Computed values

| Crystal | Functional | Remark | Result |
|---|---|---|---|
| orthorhombic Sr2Ta2O7 (010) contacted by fcc Pd (110) | r²SCAN+rVV10 with HSE06 band edges | this method failed a lab check: a barrier's change between two metals on one substrate | n-type Schottky barrier height 0.720 eV; p-type Schottky barrier height 3.64 eV |
| cubic YZn (100) on top of fcc Rh (100) | r²SCAN+rVV10 | - | W_sep 4.51 J/m²; minimum interfacial distance 2.38 angstrom; contact potential difference -0.805 eV |
| 4H-SiC covered by a-LaO0.91N0.39 | r2SCAN | a learned potential made the glass | dielectric film density 5.76 g/cm^3; insulator's high-frequency relative permittivity ε∞ 5.00 |
| rhombohedral InSe (0001) contacted by cubic LaNi2 (110), lattice match 2 | r²SCAN+rVV10 with HSE06 band edges | this method failed a lab check: a barrier's change between two metals on one substrate | n-type Schottky barrier height 0.362 eV; p-type Schottky barrier height 0.762 eV |
| I-4m2 KGa3(112) on I-42d CuAlTe2(001) | r²SCAN+rVV10 with HSE06 band edges | - | valence band offset (film relative to the substrate) 0.658 eV; conduction band offset (film relative to the substrate) -0.934 eV |
| tetragonal BaTiO3 (100) on top of tetragonal Sr2TiO4 (001) | r²SCAN+rVV10 | - | minimum interfacial distance 1.99 angstrom |
| Fm-3m Ar(110) on C2/c LuNbO4(010) | r²SCAN+rVV10 | - | W_sep 0.161 J/m²; minimum interfacial distance 3.30 angstrom; interface dipole (ID) -0.206 eV |
| β-ThCl4 (101) on cubic Mg2Sn (110) | r²SCAN+rVV10 with HSE06 band edges | - | valence band offset (film relative to the substrate) -4.81 eV; conduction band offset (film relative to the substrate) 0.232 eV |
| Tl (0001)/PbF2 (110) (fluorite type) interface | r²SCAN+rVV10 | this method failed a lab check: a work of adhesion's change between two substrates | W_sep 0.360 J/m²; work of adhesion (lesser of the work of separation and twice the metal surface energy) 0.363 J/m²; contact angle θ 103 ° |
| hexagonal AuSn (10-11) on top of tetragonal TaMoN (001) | r²SCAN+rVV10 | - | W_sep 1.68 J/m²; minimum interfacial distance 2.90 angstrom; contact potential difference 1.62 eV |
| tetragonal TaO2 (100) on top of cubic ZnSe (110) | r²SCAN+rVV10 | this method failed a lab check: work of separation | W_sep 0.259 J/m² |
| P63/mmc MoTe2(0001) on Fm-3m Na2S(111) | r²SCAN+rVV10 | - | W_sep 0.256 J/m²; minimum interfacial distance 3.17 angstrom; interface dipole (ID) 0.573 eV |
| tetragonal W5Si3 (110) on top of orthorhombic Ba2ZnBi2 (010) | r²SCAN+rVV10 | this method failed a lab check: work of separation | W_sep 1.40 J/m² |
| bcc Nb (110) on top of orthorhombic SrZrO3 (001) | r²SCAN+rVV10 | this method failed a lab check: work of separation | W_sep 2.00 J/m² |
| Cu (001)/PbWO4 (001) (scheelite type) interface | r²SCAN+rVV10 | - | interface spacing 1.65 angstrom |
| R-3m NaErS2(0001) on P63mc ZnO(0001)A | r²SCAN+rVV10 | - | W_sep 1.51 J/m²; minimum interfacial distance 2.13 angstrom; interface dipole (ID) -2.97 eV |
| cubic Na2S (111) contacted by tetragonal MnGa (101) | r²SCAN+rVV10 with HSE06 band edges | this method failed a lab check: a barrier's change between two metals on one substrate | n-type Schottky barrier height 1.29 eV; p-type Schottky barrier height 2.29 eV |
| Fm-3m PbS(100) on R-3m KHoS2(10-14) | r²SCAN+rVV10 | - | W_sep 0.892 J/m²; minimum interfacial distance 2.76 angstrom; interface dipole (ID) 0.375 eV |
| W (110)/MgWO4 (010) (wolframite type) interface | r²SCAN+rVV10 | - | interface spacing 1.65 angstrom |
| hexagonal Si3N4 (0001) contacted by fcc Pt (111) | r²SCAN+rVV10 with HSE06 band edges | this method failed a lab check: a barrier's change between two metals on one substrate | n-type Schottky barrier height 4.65 eV; p-type Schottky barrier height 1.14 eV |
| Pm-3m Ti3AlN(110) on R-3m TlBiS2(10-14) | r²SCAN+rVV10 | - | minimum interfacial distance 2.29 angstrom; interface dipole (ID) -0.545 eV |
| rhombohedral MoS2 (0001) on tetragonal AlInAs2 (112) [zincblende (110)] | r²SCAN+rVV10 with HSE06 band edges | - | valence band offset (film relative to the substrate) -0.272 eV; conduction band offset (film relative to the substrate) -0.260 eV |
| Ru (0001)/LiCl (001) (rock salt type) interface | r²SCAN+rVV10 with HSE06 band edges | - | n-type Schottky barrier height 3.62 eV |
| cubic LaPb3 (111) on top of hexagonal Zr3Al3C5 (0001) | r²SCAN+rVV10 | - | W_sep 1.68 J/m²; minimum interfacial distance 2.80 angstrom; contact potential difference 0.905 eV |
| fcc Pt (111) on top of WC-type MoP (0001) | r²SCAN+rVV10 | - | W_sep 5.34 J/m²; minimum interfacial distance 2.53 angstrom; contact potential difference 1.61 eV |
| stack of two Nb3SiTe6 monolayers | r²SCAN+rVV10 | this method failed a lab check: work of separation | work of separation W_sep 0.367 J/m² |
| scheelite-type HfGeO4 (001) on top of rhombohedral MgCN2 (01-12) | r²SCAN+rVV10 | - | W_sep 0.685 J/m²; minimum interfacial distance 2.07 angstrom; interface dipole (ID) 0.638 eV |
| Pm-3m RbHgF3(100) on Pnma SrZnO2(101) | r²SCAN+rVV10 | - | W_sep 1.47 J/m²; minimum interfacial distance 2.00 angstrom; interface dipole (ID) 0.539 eV |
| cubic C (110) on top of orthorhombic ScAlN2 (110) [wurtzite (10-10)], lattice match 2 | r²SCAN+rVV10 | - | minimum interfacial distance 1.38 angstrom |
| rhombohedral Ga2O3 (0001) on top of trigonal Ge2Sb2Te5 (0001) | r²SCAN+rVV10 | - | W_sep 0.444 J/m²; minimum interfacial distance 2.88 angstrom; interface dipole (ID) 0.912 eV |
| hexagonal CuS (0001) on top of rhombohedral Bi2Se3 (0001) | r²SCAN+rVV10 | this method failed a lab check: work of separation | W_sep 0.484 J/m² |
| Mo2C/GaAs (001) interface | r²SCAN with HSE06 band edges | this method failed a lab check: a barrier's change between two contacts on one III–V crystal; this method failed a lab check: a barrier's change between two nitrides or other such compounds on Si or Ge | n-type Schottky barrier height 0.669 eV; p-type Schottky barrier height 0.556 eV |